According to LDA, Na1 Nb1 O2 S1 (space group P4/mmm, #123) (under 5 GPa pressure) has a theoretical minimum direct band gap of 0.892 eV.